{"formula": "tetragonal Fe-Cu compound Fe4Cu5", "sg": "I4/mmm", "xc": "PBEsol", "remark": "without LO-TO splitting", "highest phonon wavenumber at q = 0 (without LO–TO splitting) [cm^-1]": 305}
{"formula": "tetragonal TiMoSi (titanium molybdenum silicide)", "sg": "P4/nmm", "xc": "r2SCAN", "remark": "without LO-TO splitting", "highest phonon wavenumber at q = 0 (without LO–TO splitting) [cm^-1]": 396}